HSE06 predicts that CuPdCa2 (No. 225) has an elastic stiffness constant C44 of 22.36 GPa, a Poisson's ratio from the Hill-averaged bulk and shear moduli of 0.281, a speed of sound (longitudinal, polycrystalline) of 4.046 km/s, a transverse sound velocity vt of the polycrystalline aggregate of 2.232 km/s and a θD from the mean sound velocity of 260.9 K.
r²SCAN gives Zn2BeCdS4 (No. 160) (same cell size and shape as MgBeZn2S4) a mean nearest-neighbour distance of 2.244 Å and an average distance from the Cd site to its 4 nearest neighbors of 2.464 Å.
r²SCAN gives SnTi2Sr3O9 (No. 164) (-1.2% [11-20] uniaxial strain) an ε(0) of 83.8.
HSE06 gives Cu2BaAs2 (No. 129) (remark: without LO-TO splitting) a highest Γ-point phonon frequency of 178 cm⁻¹.
DD-RSH-CAM gives NbS2F2 (No. 2) (2 GPa) a calculated min. direct gap of 3.495 eV.
r²SCAN gives Al2Sc3N5 (No. 139) an isotropic shear modulus μ (Hill approximation) of 174.8 GPa, an aggregate Young's modulus Y (VRH) of 415.9 GPa, an elastic stiffness constant C11 of 471.1 GPa, an elastic stiffness constant C12 of 56.91 GPa and an elastic stiffness constant C13 of 136.2 GPa.
r²SCAN predicts that AlPd2Sr (No. 194) has a N(E) within ~0.2 eV of EF of 0.403 states/eV per atom.
r²SCAN gives LuScZnIn (I4/mmm) a N(E) within ~0.2 eV of EF of 0.619 states/eV per atom.
r²SCAN gives CuMgBa (No. 129) a volume per atom of 30.4 Å^3/atom.
In experiments on unstrained CoAs2 (P21/c), the band gap is 0.35 eV (thermal gap, approximate). r2SCAN+rVV10 gives CoAs2 (P21/c) (-0.5% uniaxial strain along [010]) a calculated electronic band gap of 0.23 eV.
When unstrained HfO2 (phase not stated) is measured, the refractive index is 2.122 (at 589 nm). HSE06+BSE predicts that HfO2 (No. 137) ((110)-plane biaxial strain: +1.5%) has a BSE refractive index at 589 nm of 2.254.
r2SCAN+rVV10 gives ZnNiRuY2 (No. 44) ((001)-plane biaxial strain: -1%) a volume per atom of 18.7 Å^3/atom.
HSE06 gives Rb2NaInF6 (I4/m) (+3.6% biaxial strain in the (110) plane) a calculated min. direct gap of 7.569 eV.
SevenNet-l3i5 (machine-learned potential) predicts that NbTaAsP (No. 7) (remark: without LO-TO splitting) has a highest Γ-point phonon frequency of 355 cm⁻¹.
WC gives ZnY2Mg (No. 225) a lowest optical phonon frequency at Γ (imaginary shown as negative) of 95.83 cm⁻¹.
PET-MAD-S 1.6 (machine-learned potential) predicts that delta1-MoN (sheared by +1.5% between the [1-100] and [11-20] axes) has a lowest optical phonon frequency at Γ (imaginary shown as negative) of 305.6 cm⁻¹.
HSE06 predicts that NiGe (No. 129) has a calculated electronic band gap of 0.00 eV.
HSE06 predicts that Cu2SiS3 (Cmc21) (-1% biaxial strain in the (001) plane) has a volume per atom of 17.6 Å^3/atom.
r²SCAN gives CuMg (No. 123) a N(E) within ~0.4 eV of EF of 0.282 states/eV per atom, a directionally averaged bare plasma frequency of 8.661 eV, a basal-plane Drude plasma energy ħω_p of 8.651 eV, an ωp ∥ c of 8.680 eV, a direction-averaged ρλ of 8.338 10⁻¹⁶ Ω m² and a ρλ perpendicular to the c-axis of 8.343 10⁻¹⁶ Ω m².
SevenNet-0 (machine-learned potential) predicts that TaZrC (P31m) has an elastic stiffness constant C44 of 61.38 GPa, a Poisson's ratio from the Hill-averaged bulk and shear moduli of 0.387, a speed of sound (longitudinal, polycrystalline) of 5.239 km/s, a transverse sound velocity vt of the polycrystalline aggregate of 2.250 km/s and a θD from the mean sound velocity of 305.1 K.
revPBE0 gives ZrBa2GeO6 (No. 225) a calculated electronic band gap of 6.47 eV.
rVV10 gives SiP (No. 164) a lowest optical phonon frequency at Γ (imaginary shown as negative) of 109.6 cm⁻¹, a κl,avg (300 K) of 61.26 W m-1 K-1, a κL (⊥ c, 300 K) of 89.88 W m-1 K-1, a c-axis lattice thermal conductivity at 300 K of 4.002 W m-1 K-1 and an average lattice thermal conductivity of the isotopically pure crystal at 300 K of 62.76 W m-1 K-1.
GGA-PBEsol gives NiCoB2 (No. 38) a transverse sound velocity vt of the polycrystalline aggregate of 4.303 km/s and a θD from the mean sound velocity of 724.7 K.
In the lab, unstrained NiSi (Pnma) shows a band gap of 0 eV (metallic, no gap). r²SCAN gives MnP-type NiSi (-3% [001] uniaxial strain) a calculated electronic band gap of 0.00 eV.